First-principles data

When Hf1 Si8 Ti7 (Pmmm, #47) (+0.8% uniaxial strain along [010]) is calculated with GGA-PBEsol, the lattice constant a is 3.631 angstrom, the b-axis lattice constant is 7.675 angstrom, the lattice parameter c is 8.328 angstrom, the crystal density is 5.283 g/cm3, the average nearest-neighbor distance is 2.631 angstrom and the minimum first-shell distance around Si is 2.594 angstrom.

When C1 Ge8 Si7 (Cm, #8) (-1.6% uniaxial strain along [001]) is calculated with r²SCAN, the electronic density of states near the Fermi level (within about 0.4 eV) is 0.067 states/eV per atom.